1. bare cobalt(0001) versus amorphous TiO2, OH coverage 4.1 nm⁻², initial uptake of TiCl4 with no inhibitor, at 10 Pa precursor: transition-state theory on r2SCAN+rVV10 (no better than guessing on published processes) (remark: this method missed its lab check on sticking probabilities; first steps on ideal surfaces, not a film's selectivity; one patch of a glass that a learned potential made; this approach missed its lab check on selectivity; uptake on Co(0001) may be too high; uptake on TiO2 may be too high) log10 of the relative uptake rate on Co(0001) versus TiO2 at 150 °C 0.0, log10 of the relative uptake rate on Co(0001) versus TiO2 at 250 °C 0.0, log10 of the relative uptake rate on Co(0001) versus TiO2 at 350 °C 0.0